KYTiO4 (Pbcm) / r2SCAN shifted to the HSE06 gap / direct-transition absorption onset at α = 1 × 10⁴ cm⁻¹: 4.26 eV / computed optical absorption onset relative to E$_g$: 0.23 eV / direct-transition absorption onset at α = 10 × 10⁴ cm⁻¹: 5.50 eV / absorption coefficient at 589 nm from direct transitions: 0.00 per μm / theoretical maximum power conversion efficiency of a 0.5 μm thick solar cell from direct absorption: 0.0 %
Y-Ga-Sn compound Y$_4$Ga$_3$Sn (No. 25) / DFT-r2SCAN / atomic volume: 24.8 Å^3/atom
Sm$_3$NS$_3$ (No. 62) / DFT-HSE06 (remark: 4f levels left out) / computed minimum direct band gap: 2.09 eV
Ga3Al (Cmmm) / DFT-r2SCAN / worst-axis ρ$_{0λ}$: 6.11 ×10⁻¹⁶ Ω m²
C$_{12}$H$_9$FN$_2$O (No. 9) / r2SCAN+rVV10 / elastic constant C$_{44}$: 9.8 GPa / elastic constant C$_{55}$: 4.3 GPa / elastic constant C$_{66}$: 9.4 GPa / elastic constant C$_{15}$: 2.8 GPa / elastic constant C$_{25}$: 2.4 GPa / elastic constant C$_{35}$: 2.2 GPa
Nb$_2$TeO$_8$ (No. 12) / DFT-r2SCAN / computed volume deformation potential of the minimum direct band gap: 0.95 eV / bulk modulus B: 12.1 GPa
HfNiPd6 (P4/mmm) / DFT-r2SCAN / atomic volume: 15.0 Å^3/atom
C$_8$H$_7$BrClNO (No. 14) / r2SCAN+rVV10 shifted to the HSE06 gap / refractive index extrapolated to infinite wavelength: 1.79 / ε$_∞$: 3.21 / real part of the complex refractive index at 589 nm: 1.84 / birefringence Δn at long wavelengths: 0.198 / Δn at 589 nm: 0.228 / reciprocal dispersive power: 24
Rb2NaFeOF5 (I4mm) / r2SCAN+U / minimum Fe–O interatomic distance: 1.66 Å / minimum Fe–F interatomic distance: 1.91 Å / minimum Na–F interatomic distance: 2.28 Å / minimum Rb–F interatomic distance: 2.94 Å
CsHIF$_7$ (No. 2) / DFT-r2SCAN / bulk modulus B: 14 GPa
Cs3LiCo2Br8 (P-3m1) / r2SCAN+U+rVV10 shifted to the HSE06 gap / direct-transition absorption onset at α = 1 × 10⁴ cm⁻¹: 4.23 eV / computed optical absorption onset relative to E$_g$: 0.17 eV / direct-transition absorption onset at α = 10 × 10⁴ cm⁻¹: 4.43 eV / absorption coefficient at 589 nm from direct transitions: 0.00 per μm / theoretical maximum power conversion efficiency of a 0.5 μm thick solar cell from direct absorption: 0.0 %
Hf$_4$C$_2$Se (No. 166) / DFT-r2SCAN / density of states at the Fermi energy: 0.28 per eV per atom
paraelectric hexagonal YMnO3 (P63/mmc) / r2SCAN+U / Y 4d PDOS per atom integrated over occupied states: 1.1 / occupied Y 4d band center relative to the valence band maximum: -3.72 eV / Mn 3d PDOS per atom integrated over occupied states: 4.9 / occupied Mn 3d band center relative to the valence band maximum: -3.47 eV / O 2p PDOS per atom integrated over occupied states: 5.0 / occupied O 2p band center relative to the valence band maximum: -3.05 eV
Sr-Ag-Zn compound SrAgZn (No. 187) / DFT-r2SCAN / density of states at the Fermi energy: 0.57 per eV per atom
C24H22K2O12P4 (P-1) / r2SCAN+rVV10 / E$_f$: -0.68 eV/atom
Cs3In2Bi3 (Cmcm) / r2SCAN+rVV10 / normalized first moment of the occupied Bi 6s projected density of states about E$_F$: -10.66 eV / Bi 6p PDOS per atom integrated over occupied states: 3.8 / normalized first moment of the occupied Bi 6p projected density of states about E$_F$: -1.90 eV